Computed values

| compound | symmetry | system | theory | remark | result |
|---|---|---|---|---|---|
| cubic perovskite ZrBaO$_3$ | - | (001) biaxial strain, ε = -2.25% | CHGNet 0.3.0+D3(BJ) (machine-learned potential) | - | E$_{strain}$ 16.35 meV per atom; average of the two in-plane principal stresses (tension taken as positive) -8.039 GPa |
| IrCo3Si4 | R3 | +3% shear strain between [0001] and [1-100] | GFN1-xTB (tight binding) | - | E$_{strain}$ 2.359 meV per atom; shear stress τ 2.051 GPa |
| BiSbSeTe$_2$ | Cm, no. 8 | biaxially strained by +3% in the (001) plane, cell otherwise fixed | PBE+D3(BJ) | - | E$_{strain}$ 11.77 meV per atom; average of the two in-plane principal stresses (tension taken as positive) 1.842 GPa |
| InCuPCl | I2$_1$2$_1$2$_1$, no. 24 | biaxially strained by +2% in the (001) plane, cell otherwise fixed | PBEsol | - | E$_{strain}$ 5.106 meV per atom |
| ordered Mg$_{0.4}$Hg$_{0.6}$Te | Imm2, no. 44 | +0.75% [100]/[010] shear strain | PET-OMat-S+D3(BJ) (machine-learned potential) | - | E$_{strain}$ 0.045 meV per atom; shear stress τ 0.052 GPa |
| FeSn2 | Fmmm | -1% uniaxial strain along [001] | SevenNet-0 (machine-learned potential) | - | E$_{strain}$ 0.471 meV per atom; uniaxial tensile stress (negative in compression) -0.776 GPa |
| AlGa3N2P2 | P3m1 | +2.4% biaxial strain in the (0001) plane | WC | doubtful: it includes the strain energy of another functional's geometry | E$_{strain}$ -3.208 meV per atom |
| Mg$_2$KRbF$_6$ | P4/mmm, no. 123 | (001) biaxial strain, ε = -0.8% | PBE | - | E$_{strain}$ 0.741 meV per atom; average of the two in-plane principal stresses (tension taken as positive) -1.080 GPa |
| Cr$_2$ZrHf$_2$N$_5$ | R3m, no. 160 | (0001) biaxial strain, ε = +0.5% | MACE-MPA-0 (machine-learned potential) | - | E$_{strain}$ 0.681 meV per atom; average of the two in-plane principal stresses (tension taken as positive) 2.055 GPa |
| Pb2SSe | P4/mmm | +3% uniaxial strain along [001], other dimensions held | BLYP | - | E$_{strain}$ 7.339 meV per atom; uniaxial tensile stress (negative in compression) 2.445 GPa |
| TiHfAl$_4$O$_{10}$ | Amm2, no. 38 | (001) biaxial strain, ε = -1.2% | MACE-MPA-0+D3(BJ) (machine-learned potential) | - | E$_{strain}$ 3.465 meV per atom; average of the two in-plane principal stresses (tension taken as positive) -4.424 GPa |
| 4H-ZnS | - | (0001) biaxial strain, ε = +1.6% | PBEsol | - | E$_{strain}$ 4.411 meV per atom; average of the two in-plane principal stresses (tension taken as positive) 2.413 GPa |